Calculated properties

ordered InP₀.₅Sb₀.₅ [P3̄m1, No. 164]
functional: PBEsol
remark: without LO-TO splitting
highest zone-center phonon frequency: 223 cm⁻¹